Simulation summary

We ran MACE-MPA-0 (machine-learned potential) on Mn5Ga in Cmmm (+1% biaxial strain in the (001) plane, other dimensions held) (remark: doubtful: it relaxed to a cell whose proportions differ from the given one's by over 8%) and found that its energy relative to the unstrained cell is 2.598 meV/atom and its mean in-plane stress, positive in tension is 3.418 GPa.
We ran PBEsol on In5GaP3Sb3 in #156 (uniaxial strain ∥ [0001]: +2.4%, transverse dimensions constant) and found that its energy relative to the unstrained cell is 5.163 meV/atom and its uniaxial stress, positive in tension is 2.385 GPa.
We ran PET-OMat-S (machine-learned potential) on tetragonal MoO2 (-0.75% (110) biaxial strain) and found that its energy relative to the unstrained cell is 2.228 meV/atom and its mean in-plane stress, positive in tension is -3.981 GPa.
When Rh2Pd2SbAs in #99 (uniaxial strain ∥ [110]: +2%, transverse dimensions constant) is calculated with MACE-MPA-0 (machine-learned potential), the energy relative to the unstrained cell is 3.686 meV/atom and the uniaxial stress, positive in tension is 3.346 GPa.
When CuGaO2 in #33 (uniaxial strain ∥ [001]: -2.4%, transverse dimensions constant) is calculated with r2SCAN, the energy relative to the unstrained cell is 4.772 meV/atom and the uniaxial stress, positive in tension is -5.213 GPa.
We ran EAM (force field) on Heusler TiCo2Al ([001] axis strained uniaxially by +1%) and found that its energy relative to the unstrained cell is -0.127 meV/atom and its uniaxial stress, positive in tension is -0.255 GPa.
We ran PBEsol on MoCo4Pt in #216 (+3% (001) biaxial strain, out-of-plane dimension fixed) (remark: doubtful) and found that its energy relative to the unstrained cell is 33.19 meV/atom and its mean in-plane stress, positive in tension is 13.59 GPa.
When Zr2Ti5C3N4 in R3m (+2.4% biaxial strain in the (0001) plane, other dimensions held) is calculated with GFN1-xTB (tight binding) (remark: doubtful: the cell isn't fully relaxed), the energy relative to the unstrained cell is 12.37 meV/atom and the mean in-plane stress, positive in tension is 10.43 GPa.
When Si2N2O in Cmc21 (+3.6% shear strain between [100] and [001]) is calculated with r2SCAN, the energy relative to the unstrained cell is 3.097 meV/atom and the shear stress is 2.303 GPa.
We ran r2SCAN on Cu2HgSnSe2S2 in #42 (+1.6% (001) biaxial strain) and found that its energy relative to the unstrained cell is 2.216 meV/atom and its mean in-plane stress, positive in tension is 1.023 GPa.
We ran rVV10 on Si2C3 in Imma (+0.8% biaxial strain in the (010) plane) and found that its energy relative to the unstrained cell is 2.479 meV/atom and its mean in-plane stress, positive in tension is 4.364 GPa.
We ran PET-OMat-S (machine-learned potential) on Ta2V4FeIr in #6 ([010] axis strained uniaxially by -0.5%) and found that its energy relative to the unstrained cell is 0.376 meV/atom and its uniaxial stress, positive in tension is -1.650 GPa.